Calculated properties

[RPBE] CdHg3SeTe3 in Pmm2: bulk modulus B0 = 33 GPa
[GGA-PBEsol] ordered Sn0.5Ge0.5 in P63mc: bulk modulus B0 = 53 GPa
[PBE+U] GdPd9Ga2 in I41/amd: net magnetization = 0.60 Bohr magnetons per atom
[LDA] ZrNbTa2Si2 in Amm2, at 6 GPa: mean atomic volume = 16.0 Å³ per atom
[WC] SnGe2Si3N8 in C2, biaxial ε∥ = -2%, (001) plane (remark: doubtful): directionally averaged hole effective mass (harmonic mean) = 1.237 m_0
[AM05] bcc tungsten: elastic constant C44 = 158.0 GPa [observed: C44 160 GPa (bcc)]
[GGA-PBEsol] RbYS2 in R-3m: theoretical smallest direct gap = 2.831 eV
[GGA-PBE] NbAlB4 in Pmmm: density of states within about 0.2 eV of the Fermi energy = 0.224 states/eV per atom